Formula	Space group	System	Theory	Slip vector magnitude [Å]
BP	F-43m	slip by 1/6[11-2] on (111), in the glide set	r2SCAN	1.852